Calculated properties

[r2SCAN ΔSCF] amorphous In-Ga mixed oxide with a molar In-to-Ga ratio of 1:1, In atom (neighbours O at 2.11, 2.15, 2.17, 2.28 and 2.31 Å; H at 1.77 Å; nearest metal Ga at 3.04 Å; 1.77 Å from the defect) at interstitial H (charge -1; as H on metal; nearest metals In at 1.8 Å, In at 2.1 Å, Ga at 2.7 Å, In at 3.2 Å and Ga at 3.4 Å) (remark: not checked against measurements; a learned potential made the glass; usually not the lowest form at this charge; includes a lasting rearrangement of the glass; without the cell's charged background, about 0.2 eV higher per unit of positive charge): In 3d XPS binding energy shift vs. the mean over In atoms in the defect-free film = -0.44 eV
[PBEsol ΔSCF on r2SCAN+rVV10 geometries] Si(111), with one H on each top Si atom, Cl atom (bonded to Si of the surface) of reacted SOCl2 (split into ClOS (on Si) and Cl (on Si)), coverage 0.87 per nm² (remark: its lab check passed, but had no case like this; other products may be lower): Cl 2p3/2 core ionization energy (relative to the vacuum level of the surface with no adsorbate, calibrated using one experimental peak) = 204.00 eV
[a mean-field microkinetic model on rev-vdW-DF2 (worse than guessing on published processes)] thermal MoSi₂ ALD on Si-terminated hexagonal MoSi₂(101̄1) using a MoI₄/Si₂H₆ pulse sequence, doses: 10 Pa for 2 s then 100 Pa for 10 s, with 5 s purges (remark: this model missed its lab check; growth from the precursor alone may be false; whether it grows is reversed if a metal atom can join or leave the film with one halogen; saturation is unsure, as dense layers rebuild the surface; unlimited, CVD-like growth from an endless supply of gas, with solid MoI2 favoured; the amount may depend on the film's assumed reach): net Mo atom uptake per ALD cycle at 200 °C = 20 atoms/nm², net Si atom uptake per ALD cycle at 200 °C = 40 atoms/nm²
[G0W0@ωB97X-D3(BJ)//ωB97X-D3(BJ)] gaseous IrO2H, name: hydridodioxoiridium (remark: not checked against measurements): binding energy of the occupied level numbered 1 from the HOMO, degenerate sets counted once = 11.0 eV, binding energy of the occupied level numbered 2 from the HOMO, degenerate sets counted once = 11.4 eV, binding energy of the occupied level numbered 3 from the HOMO, degenerate sets counted once = 13.0 eV, binding energy of the occupied level numbered 4 from the HOMO, degenerate sets counted once = 13.2 eV, binding energy of the occupied level numbered 5 from the HOMO, degenerate sets counted once = 13.6 eV, binding energy of the occupied level numbered 6 from the HOMO, degenerate sets counted once = 15.3 eV
[r²SCAN] GaAs (space group F-43m), interstitial Ni at the As core of the Lomer edge dislocation, Burgers vector 1/2⟨110⟩, line along ⟨110⟩, glide plane (001), core structure: 5/7 ring, one defect per 16.0 Å of line (remark: not checked against measurements; the crystal between the cell's cores is strongly sheared): ε(+1/0) − E_VBM in the bulk = 0.17 eV
[r2SCAN on HSE06 geometries] 4H-SiC (space group P63mc), vanadium (V, which isn't a vacancy) on Si's site next to a vacancy of C, 4H polytype, charge +2, spin 1/2, on the hexagonal site of C and the quasi-cubic site of Si, about Cs symmetry, nucleus: C with 3 Si at 1.88 to 1.90 Å and 1 V at 1.93 Å, 1.93 Å from the atom with the most spin, mean of 2 alike (remark: in a test radical the isotropic part was over 25% off the all-electron value): A_iso(¹³C) = -17.5 MHz, anisotropic ¹³C HFC A_aniso (A∥ = A_iso + 2A_aniso) = -2.20 MHz
[LAK on r2SCAN geometries] amorphous In-Ga-Zn-O (In:Ga:Zn = 2:1:3), O atom (of a hydroxyl; neighbours Zn at 2.02 Å (which has 5 O), In at 2.17 Å (6 O), Zn at 2.18 Å (5 O); H at 0.981 Å; 0.98 Å from the defect) at interstitial H (charge +1; as a hydroxyl; nearest metals Zn at 2.4 Å, Ga at 2.4 Å, In at 2.4 Å, Zn at 2.6 Å and In at 2.7 Å) (remark: such values missed their lab check; a learned potential made the glass; includes a lasting rearrangement of the glass): nuclear quadrupole coupling constant C_Q of ¹⁷O = -5.12 MHz, asymmetry parameter η of the electric field gradient tensor = 0.62
[r2SCAN on HSE06 geometries] hexagonal La₂O₃ (space group P3̄m1), substitutional N impurity at the O site complexed with a substitutional Si impurity at the La site (N_O–Si_La), charge +3, spin 1/2, on the O site with 4 La at a mean 2.39 Å, about C1 symmetry, nucleus: Si with 3 O at 1.63 to 1.64 Å and 1 N at 1.82 Å, part of the defect, 1.82 Å from the atom with the most spin: spin density integrated over the atom's Voronoi cell = 0.004 electrons
[HSE06 on r2SCAN geometries] tungsten interstitial in hydrogenated silicon nitride glass (SiN:H), 20 at.% hydrogen, +4 charge state, Fermi level at the middle of the gap, averaged over supercells using the most stable site in each (remark: not checked against measurements; the glass is a bond-switching model; the guest binds to a flaw of the glass in some cells): solution energy relative to an isolated W atom = 0.40 eV
[r²SCAN] IrAl (space group Pm3̄m), substitutional Pd impurity at the Al site (Pd_Al): Bader charge on Pd = -0.24 e, magnetic moment on the Pd atom = 0 μB, relaxation volume = 3.1 Å³, nearest Pd–Ir separation = 2.68 angstrom, nearest Pd–Al separation = 2.94 angstrom
[HSE] Si vacancy near the interface in a HfO₂/SiO₂/Si(110) stack, on the Si side, 6.5 Å from interface 1 (SiO₂ on the top (110) face of Si), site with 4 Si nearest neighbors (remark: one site in one model; a nearby site is lower; a lower state of another sort isn't counted; a broken-symmetry spin state; this method missed its lab check): thermodynamic transition level ε(+1/0) relative to the Si valence band maximum = 0.16 eV, EC − Et (+1/0, Si) = 0.97 eV, trap energy ET − EV for the +1/0 transition, with respect to the a-SiO₂ valence band = 3.71 eV, thermodynamic transition level (+1/0), energy below the conduction band minimum of amorphous SiO₂ = 3.76 eV, trap energy ET − EV for the +1/0 transition, with respect to the a-HfO₂ valence band = 3.03 eV, thermodynamic transition level (+1/0), energy below the conduction band minimum of amorphous HfO₂ = 2.53 eV
[transition-state theory on HSE06-D3(BJ)//r2SCAN+rVV10] InSb (110) surface, otherwise clean, reaction H* + H* → H2(g) (recombinative desorption) at two top atoms that face each other across a trough (In-H and Sb-H), 1.80 nm² surface cell (remark: r2SCAN+rVV10 missed its lab check on barriers): log₁₀ of the first-order rate constant for barrier crossing at 300 °C, in s⁻¹ = 7.3, log₁₀ of the first-order rate constant for barrier crossing at 400 °C, in s⁻¹ = 8.1, log₁₀ of the first-order rate constant for barrier crossing at 500 °C, in s⁻¹ = 8.7
[HSE06-D3(BJ)//r2SCAN+rVV10] SiO₂(101) (α-cristobalite, 4.9 single silanols/nm²), reaction O-H* + SnBr4 → O-SnBr3* + HBr (first ligand exchange), 1.63 nm² supercell (remark: r2SCAN+rVV10 missed its lab check on barriers): transition-state energy above the adsorbed reactants = 0.86 eV, ETS relative to the separated reactants = 0.15 eV, E(TS) − E(adsorbed products) = 0.32 eV, overall energy barrier including desorption (largest rise from any state to a subsequent one) = 1.08 eV
[r²SCAN] TaSi₂ (space group P6₂22) (remark: not checked against measurements): bulk Sharvin conductance per unit area in the [0001] direction at room temperature = 0.333 ×10¹⁵ S/m²
[r2SCAN+rVV10//rev-vdW-DF2] reaction Rh(acac)(cod)* + O* → Rh(cyclo[CH2CH2CHCHCH2CHCHCH])(acac)* + OH* on Rh(111) precovered with 5.1 O per nm², 1.57 nm² cell, acac: acetylacetonate, cod: 1,5-cyclooctadiene (remark: the same calculation in rev-vdW-DF2 missed its lab check on clean surfaces' barriers; the slab's lower magnetic state isn't used): activation barrier with respect to the separately adsorbed reactants = 1.33 eV
[GGA-PBEsol] Al (space group Fm3̄m), random distribution of Ni on the Al sublattice, concentration of 12.0 per 100 host sites: crystallographic density Dx = 3.39 g/cm³, relative volume difference from the pristine crystal with the same number of sites (uncertain by 0.5 percentage points or more) = -7.0 %
[HSE] N vacancy close to the Si(001)/Si₄O₅N₂ interface, 3.0 Å deep in the a-Si₄O₅N₂ layer measured from interface 2, bonded to 3 Si (remark: one site in one model; the defect moves or rebonds away from this site; its rebonding leaves an atom further out short of a bond; this method missed its lab check): isotropic Si-29 hyperfine coupling constant of the atom with the largest spin density, charge state 0 = -384.3 MHz
[LC-ωPBE-D3(BJ)/SMD//B3LYP-D4] W–O bond cleavage in WO₂(OH)-OWO₂OH (a cluster model of WO₃) by OH⁻ in aqueous solution, cluster-continuum, 1 added explicit waters, etchant at 1 M, hydrolysis path (remark: this method missed its lab check; includes the metal's uptake of water; the metal may hold too few waters; with so few waters the separated reactants lie too high, so the etchant seems too reactive; forms with a further bridge, which can be much lower, were left out): complexation free energy at 25 °C (reactant complex minus separated reactants) = -126.3 kJ/mol
[r²SCAN] amorphous In-Ga mixed oxide with a molar In-to-Ga ratio of 1:5, O atom (bonded to 1 In and 2 Ga; 2.68 Å from the defect) at an O vacancy holding one H (charge -1; as H on metal; the missing O was bonded to 1 In and 2 Ga; nearest metals Ga at 1.8 Å, In at 2.1 Å, Ga at 2.1 Å, Ga at 3.4 Å and Ga at 3.6 Å) (remark: such values missed their lab check; a learned potential made the glass; metals trap two of the electrons, and in HSE06 such forms are almost never as stable as charge +1): nuclear quadrupole coupling constant C_Q of ¹⁷O = 4.93 MHz, asymmetry parameter η of the electric field gradient tensor = 0.77
[HSE06 on r2SCAN geometries] amorphous form of Ga₂O₃, O atom (bonded to 3 Ga at 1.78 to 2.01 Å), quenched, defect-free, sample ID 5 (remark: such values missed their lab check; a learned potential made the glass): nuclear quadrupole coupling constant C_Q of ¹⁷O = -4.98 MHz
[HSE] near-interface V_Si at SiO₂/4H-SiC(11̄00), depth 0.2 Å on the 4H-SiC side of interface 2, 3C+1O coordination (remark: one site in one model; a metastable level; a broken-symmetry spin state; this method missed its lab check): Fermi level above the 4H-SiC VBM at which charge states -1 and -2 have equal formation energy = 2.20 eV, -1/-2 charge-transition level with respect to the 4H-SiC CBM, positive below it = 0.94 eV, trap energy ET − EV for the -1/-2 transition, with respect to the a-SiO₂ valence band = 4.70 eV, thermodynamic transition level (-1/-2), energy below the conduction band minimum of amorphous SiO₂ = 2.78 eV
[r2SCAN on HSE06 geometries] rutile SnO₂ (space group P4₂/mnm), substitutional Hg impurity at the Sn site (Hg_Sn), charge -1, spin 1/2, about C2h symmetry, nucleus: Sn with 6 O at 2.05 to 2.07 Å, 6.73 Å from the atom with the most spin, mean of 2 alike: spin density integrated over the atom's Voronoi cell = 0.002 electrons
[DD-RSH-CAM] cristobalite-like GeSe₂ (space group I4̄2d), substitutional Sr impurity at the Ge site (Sr_Ge): shortest Sr–Se bond length, q = -2 = 2.90 angstrom, displacement of Sr from the lattice site in charge state -2 = 0.06 angstrom
[HSE] HfZrO₄ (space group P1̄), Mn at an interstitial site (Mnᵢ), chemically ordered alloy (remark: a lower state may be missing; less sure for a partly filled d or f shell; a charge may not be stable; the host's gap may be too narrow; this method missed its lab check): (4+/3+) thermodynamic transition level above the valence band edge = 0.25 eV, (4+/3+) thermodynamic transition level below the conduction band edge = 5.20 eV, (+/0) thermodynamic transition level above the valence band edge = 4.70 eV, (+/0) thermodynamic transition level below the conduction band edge = 0.75 eV, (0/-) thermodynamic transition level above the valence band edge = 4.93 eV, (0/-) thermodynamic transition level below the conduction band edge = 0.52 eV
[HSE] a Ge vacancy near the interface of SiO2 on relaxed Si0.25Ge0.75(001), 9.0 Å into the Si0.25Ge0.75 from interface 2, at a site bonded to 3 Ge + 1 Si (remark: one site in one model): spin-only total magnetic moment of the supercell, charge state -2 = 0.00 μB, shortest Si–Ge separation across the vacancy, charge state -2 = 3.01 angstrom
[optB86b-vdW] monolayer GaS on a polar monolayer of α-In2Se3-type Ga2Te3, 2×2 on √3×√3 cells, rotated by 30°, the polar layer strained to fit, the polar layer's dipole towards GaS, which lies on its fourfold side (remark: not checked against measurements): V(top vacuum) − V(bottom vacuum) = 0.706 V
[DD-RSH-CAM] MgZn₇Se₈ (space group F4̄3m), substitutional Ba impurity at the Zn site (Ba_Zn), ordered compound, not a random alloy, Wyckoff site 4b, 4 × Se at d_avg = 2.47 Å: ZPL of the conduction-band-to-defect transition (initial charge state +1) = 2.80 eV, relaxation energy for electron capture in charge state +1 = 0.36 eV, average phonon energy for electron capture in charge state +1 = 16 meV, lower bound on the HR factor for electron capture at charge +1 = 22.1, classical barrier height Eb for radiationless electron capture at defect charge +1 = 4.09 eV, vertical emission energy for radiative electron capture by the +1 state = 2.44 eV
[RPBE//r2SCAN+rVV10] β-Si₃N₄(0001) functionalized with 6.0 NH₂ and 6.0 NH per square nanometer, reaction N-H* + SiHMe3 → N-SiMe3* + H2 (first ligand exchange), 1.50 nm² supercell (remark: r2SCAN+rVV10 missed its lab check on barriers): transition-state energy above the adsorbed reactants = 2.31 eV, ETS relative to the separated reactants = 2.49 eV, E(TS) − E(adsorbed products) = 2.38 eV, overall energy barrier including desorption (largest rise from any state to a subsequent one) = 2.49 eV
[TASK] Ga vacancy near the pseudomorphic Al₀.₂₅Ga₀.₇₅N/GaN(0001) interface, d = 6.1 Å into Al₀.₂₅Ga₀.₇₅N from interface 2, (0001̄) N-face of GaN abutting Al₀.₂₅Ga₀.₇₅N, NN: 4 N (remark: one site in one model; one charge is only metastable; the defect moves or rebonds away from this site; includes a wider rearrangement of the stack; not converged with the cell's size; the same calculation in HSE06 missed its lab check): thermodynamic charge transition level ε(+4/+3) referenced to the GaN valence band maximum = -0.58 eV, thermodynamic charge transition level ε(+3/0) referenced to the GaN valence band maximum = -0.02 eV
[r²SCAN] amorphous In-Ga-Zn-O (In:Ga:Zn = 1:1:2), O atom (bonded to 1 In, 1 Ga and 2 Zn; 3.23 Å from the defect) at interstitial H (charge +1; as a hydroxyl; nearest metals Zn at 2.4 Å, Zn at 2.6 Å, Zn at 2.8 Å, Ga at 2.9 Å and In at 3.0 Å) (remark: such values missed their lab check; a learned potential made the glass; includes a lasting rearrangement of the glass): nuclear quadrupole coupling constant C_Q of ¹⁷O = 4.10 MHz, asymmetry parameter η of the electric field gradient tensor = 0.30
[ωB97M-V/SMD//B3LYP-D4] first transition state in the aqueous oxidation of the Si-C bond of Si(OH)F2-CH3 (a cluster model of a low-k organosilicate) by H2O2, 3 further explicit waters, etchant at 1 mol/L, multistep oxidation; at this point: Si-O forms and H transfer: bond order (Wiberg) of the Si–C linkage to the departing fragment = 0.79, partial charge on the central Si from IAO population analysis = 1.88 e, intrinsic atomic orbital (IAO) charge of the departing carbon = -0.94 e, Wiberg bond index (WBI) for the incipient Si–O bond = 0.37
[binary-encounter-Bethe (BEB) theory on G0W0 levels//ωB97X-D3(BJ)] gaseous YS, name: yttrium monosulfide (remark: not checked against measurements): Maxwellian EII rate coefficient at kT_e = 2 eV = 2.3e-15 m³/s, Maxwellian EII rate coefficient at kT_e = 3 eV = 1.1e-14 m³/s, Maxwellian EII rate coefficient at kT_e = 5 eV = 4.2e-14 m³/s, Maxwellian EII rate coefficient at kT_e = 10 eV = 1.4e-13 m³/s